r²SCAN predicts that a Ru<sub>2</sub>Si/BP(110) stack has an areal energy density of the interface of 1.52 J/m2.
r²SCAN+rVV10 with HSE06 band edges gives the hexagonal MoS<sub>2</sub>(0001)/orthorhombic SrSi<sub>6</sub>N<sub>8</sub>(010) heterojunction a valence band step from the substrate to the film of 1.22 eV and a conduction band step from the substrate to the film of -1.78 eV.
r²SCAN+rVV10 with HSE06 band edges predicts that the orthorhombic GdAlO<sub>3</sub>(100)/cubic BeSe(110) heterojunction (remark: 4f levels left out) has a valence band step from the substrate to the film of -3.05 eV and a conduction band step from the substrate to the film of 0.450 eV.
r²SCAN+rVV10 gives defect chalcopyrite ZnIn<sub>2</sub>Te<sub>4</sub>(100) deposited on cubic InP(110) a separation work of 0.453 J/m2, a shortest interatomic distance across the interface of 2.48 Å and a dipole potential step across the interface of 0.268 eV.